First-principles data

rutile TiO₂ (P4₂/mnm), Ir at the Ti position, charge 0, spin 1/2, about C2h symmetry, nucleus: Ir with 6 O at 1.96 to 2.02 Å, part of the defect and with the most spin by HSE06 (remark: transition-metal guests' couplings missed their lab check; much of the isotropic part may be the PAW potential's error; the PAW potential made test molecules' isotropic parts too large; the orbital term is left out, and may be large; the isotropic part lacks core polarization; in a test radical the isotropic part was over 25% off the all-electron value) => principal ¹⁹³Ir hyperfine value (smallest in size) -52.3 MHz, principal ¹⁹³Ir hyperfine value (middle in size) -53.2 MHz, principal ¹⁹³Ir hyperfine value (largest in size) -117 MHz